TiO2 in its rutile form, (001) epilayer with 25% of the coherency strain for WO2, I-4 structure, axes of the rutile prototype with a ≤ b, monodomain at 0 K, mechanically clamped; r2SCAN+rVV10 with its own Born charges and ε∞ (remark: this method missed its lab check; its symmetry isn't settled; undoped rutile TiO2 comes out much too soft); static κ along the a axis: 164; b-axis static dielectric constant: 164; static εr along c: 300
reaction Al(CH3CH(CH2)CH3)3* → Al(CH3CH(CH2)CH3)2* + CH3CH(CH2)CH3* on Al/Ni-terminated NiAl(110) precovered with 21.9 Ni per nm², simulation cell of 1.64 nm² in the surface plane; optB88-vdW//rev-vdW-DF2 (remark: the same calculation in rev-vdW-DF2 missed its lab check on clean surfaces' barriers; the program warned about an electronic state; no saddle, as the path falls straight to the products; a reactant or product has no intact minimum); maximum energy along the proposed reaction path, relative to the gas-phase reactant: -2.89 eV
Mo [Im-3m], substitutional S impurity (SMo); PBEsol (remark: a doubtful electronic state; this method missed its lab check); relaxation volume: -3.6 Å^3; minimum dE_f/dε over defect orientations for biaxial tensile strain in the (110) plane: 68 meV/%; largest (most positive or least negative) strain derivative of the formation energy among defect orientations, (110) biaxial tension: 70 meV/%; minimum ∂E_form/∂ε over orientations, uniaxial tension along [100] with lateral relaxation: 30 meV/%; strain derivative of the defect formation energy for uniaxial stress along [100] (tensile strain positive), maximum over defect orientations: 32 meV/%
TiAl [P4/mmm], F trapped at a vacancy of Al, F adjacent to 4 Ti; r²SCAN (remark: run without spin, though r2SCAN would give the crystal moments); energy quantum of the softest of the three localised fluorine vibrations with the host held fixed: 34 meV; ħω_2 of F in the frozen host (ω1 ≤ ω2 ≤ ω3): 39 meV; highest vibrational mode energy ħω of F (host atoms fixed): 39 meV